Simulation summary

According to LAK on r2SCAN geometries, an O atom (bonded to 1 In, 2 Ga and 1 Zn; 3.44 Å from the defect) at interstitial H (charge +1; as a hydroxyl; nearest metals Zn at 2.2 Å, Ga at 2.4 Å, In at 2.7 Å, Ga at 2.8 Å and In at 2.9 Å) in amorphous InGaZnO4 (remark: such values missed their lab check; a learned potential made the glass) has an electric quadrupole coupling constant C_Q of the O-17 nucleus of -2.31 MHz.